DFT results

zinc metatitanate (C2/m)
functional: PBE+D3(BJ)
remark: doubtful
hole mass (harmonic mean over directions): 2.399 m_e

SrAu2S4 (I41/a)
functional: PBEsol
hole mass (harmonic mean over directions): 1.635 m_e